DFT results

| Compound | Space group | System | Theory | Remark | Result |
|---|---|---|---|---|---|
| tetragonal La$_2$AgCu$_3$As$_4$ | P$\bar{4}$m2 | neutral As monovacancy (VAs) (site 1 of 3), 30-atom supercell, referenced to the pure elements | DFT-HSE06 | doubtful: it includes the strain energy of another functional's geometry | E$_{form}$ 0.52 eV |
| Ga3Al4P6Sb | R3m | - | r2SCAN0 | - | calculated largest eigenvalue gap in the neighborhood of the Fermi level 1.335 eV; calculated energy gap between occupied and unoccupied states 1.335 eV |
| Mn3Fe2Co2 | R-3m | (11-20) surface, 3.6 Å film | HISS | doubtful | vacuum work function 3.64 eV |
| TiVPt3Si5 | P3m1 | Ag substituting for Pt (site 3 of 3), 1 in 9 | DFT-r2SCAN | doubtful: two programs disagree under PBEsol | total spin magnetic moment of the cell 5.581 μ_B |
| Sc8Sn3GeSe4 | R-3m | - | DFT-PBEsol | - | calculated energy band gap 0.00 eV |
| 2H-NbS$_2$ | - | Re dopant on a Nb site (ReNb), dopant: Re, 25% | PBEsol+DMFT | - | largest screened d-shell local moment in the paramagnetic phase 0.245 μ_B; highest instantaneous on-site magnetic moment of the d electrons 1.693 μ_B |
| Sc2MnAgC | P4/mmm | neutral Ag vacancy, 30-atom cell, from the pure elements | r2SCAN+rVV10 | not the ground state | E$_{form}$ 2.02 eV |
| Zr2PdAl3 | R-3m | Nb substituting for Zr, 1 in 8 | optB88-vdW | doubtful: it includes the strain energy of another functional's geometry | substitution energy E$_{sub}$ 0.55 eV |